Calculations on randomly distributed Zr_Si substitutional defects in ZrSi [Cmcm] (concentration 12% on the silicon sublattice, 6.2 per 100 sites overall, frozen ions, orientationally averaged) with PBEsol + Kubo-Greenwood (remark: not checked against measurements) yield a residual electrical resistivity of 167 μΩ·cm and a ratio of residual resistivity ρ_0 to defect content of 27 μΩ cm per % of sites.

Calculations on the etch step *NH2 + *NH → *N + NH3(g) (NH3 forming from NH2 and a neighbouring NH; once the site has reacted with 3 HF) on bare β-Si3N4(0001) (1.50 nm² cell) with transition-state theory on rev-vdW-DF2//r²SCAN+rVV10 (remark: not checked against measurements; the initial surface may have a lower form; the products lie above the transition state; the surface is metastable, as it has a lower form) yield a log10 of the barrier-crossing rate constant in s⁻¹ at 25 °C of -0.7, a log10 of the barrier-crossing rate constant in s⁻¹ at 250 °C of 5.3 and a log10 of the barrier-crossing rate constant in s⁻¹ at 600 °C of 8.6.

Calculations on S replacing O in InGaZnO4 [P2/m] (cation-ordered structure, O site coordinated by 2 Ga + 2 Zn, average distance 2.03 Å, total magnetic moment 0 μB for q = +2 and 1 μB for q = +1, metastable configuration for q = +2) with HISS (remark: one charge is never the lowest (negative U); a lower electronic state was found; from an extrapolated curve; such values missed their lab check) yield a Franck–Condon relaxation energy in charge state +1 after a vertical transition from charge state +2 of 3.57 eV.

With PW6B95-D3(BJ)//ωB97X-D3(BJ), we obtain for the product complex of the gas-phase reaction RuCp2 + Si(NH2)4 → Ru(NHSi(NH2)3)Cp + CpH (singlet; second reactant: a molecular model of an amino group; surface modeled: silicon nitride) (remark: not checked against measurements) an enthalpy at 298 K with respect to the infinitely separated reactants of 165.8 kJ/mol.

Calculations on Cp adsorbed on Si-terminated C54-TiSi2(111) precovered with 8.8 Si per nm² (surface cell area 1.36 nm²) with rev-vdW-DF2 yield a shortest adsorbate-to-substrate C–Si bond distance of 1.92 angstrom and a longest carbon-carbon bond length in the adsorbate of 1.56 angstrom.

With r²SCAN molecular dynamics, we obtain for the recoil ejection of Al from the surface of pristine aluminum (100) surface (kick 25° from the outward normal at a random open azimuth to the Al atom, which has 8 Al-Al bonds to the surface and is outermost, 1.27 nm² cell at 0 K, one trajectory after a recoil of 5.666 eV) an E_⊥(Al) at t = 9.88 fs of 4.37 eV, an E_⊥(Al) at t = 18.82 fs of 3.99 eV, an E_⊥(Al) at t = 28.19 fs of 3.58 eV, an E_⊥(Al) at t = 38.02 fs of 3.11 eV, an E_⊥(Al) at t = 50.18 fs of 2.50 eV and an E_⊥(Al) at t = 61.33 fs of 1.97 eV.

With r²SCAN on r²SCAN+rVV10 geometries, we obtain for an In atom (bonded to H and 3 Cl) of intact adsorbed InCl3 on H–Si(100)(2×1) with one Si–H bond per dimer atom (coverage = 0.85/nm2) (remark: at best metastable, as a reacted form is lower; less sure, as electrons probably drifted into a level that the hole pulls down) a final-state partial charge on In from Bader analysis, including the charge of the core hole of 1.88 e and a gain in QTAIM electron population of the adsorbate due to the core hole (exaggerates the charge transfer) of 0.28.

Calculations on gaseous IrOF3⁻ (quartet, anion of: trifluorooxoiridium) with PBE0-D3(BJ)//ωB97X-D3(BJ) (remark: a ground state's spin is unsure) yield a doublet–quartet electronic energy gap (E_D − E_Q) of 0.05 eV.